Calculated properties

ωB97X-D3(BJ) predicts that the product complex of the gas-phase silylation Rh(Me-amd)(CO)2 + Si2H6 → Rh(SiH3)(CO)2 + SiH3N(C(CH3)(NCH3))(CH3) (singlet; Me-amd: N,N'-dimethylacetamidinate) has an entropy at 298 K and 1 bar relative to the separated reactants of -173.4 J/(mol K), a Rh-Si distance (additional bond between the two reactants) of 2.98 Å, a Rh-Si Mayer bond order (additional bond between the two reactants) of 0.18, a C-Si distance (additional bond between the two reactants) of 2.79 Å, a C-Si Mayer bond order (additional bond between the two reactants) of 0.16 and a total Hirshfeld charge on the first reactant's atoms of 0.14 e.
r2SCAN-D4//ωB97X-D3(BJ) gives the gas-phase ligand exchange MoI4 + SiH(CH3)3 → MoHI3 + SiI(CH3)3 (remark: not checked against measurements) a reaction enthalpy at 298 K of 34.2 kJ/mol.
r2SCAN+rVV10 gives tetragonal (P42/nmc) HfO2 with Er on 6.25% of the cation sites and compensating vacancies on 1.56% of the O sites (clamped to the polar phase's (111) plane at +2% biaxial strain, in its own lowest orientation, one quasi-random Hf30Er2O63 cell) (remark: this method missed its lab check; the tetragonal cell is distorted, and is tetragonal only on average) an energy relative to the polar Pca21 film of 14.0 meV per formula unit.
r2SCAN meta-GGA predicts that a hydroxyl's O at interstitial H (charge -1; with two electrons trapped on metals) in amorphous indium zinc oxide with an atomic In:Zn ratio of 1:5 (remark: such values missed their lab check; a learned potential made the glass; most sites may ionize in a larger cell; some sites include a lasting rearrangement of the glass; most sites are probably less stable than at charge +1) has a size of the quadrupole coupling C_Q of ¹⁷O (mean over 24 sites) of 4.93 MHz, a size of the quadrupole coupling C_Q of ¹⁷O (lowest of 24 sites) of 3.17 MHz, a size of the quadrupole coupling C_Q of ¹⁷O (highest of 24 sites) of 6.98 MHz, a scatter (1σ) of the size of the quadrupole coupling C_Q of ¹⁷O (over 24 sites) of 1.10 MHz, a size of the quadrupole coupling C_Q of ¹⁷O (mean over the 8 sites where it's bonded to 1 In and 2 Zn) of 4.41 MHz and a size of the quadrupole coupling C_Q of ¹⁷O (mean over the 3 sites where it's bonded to 2 Zn) of 5.39 MHz.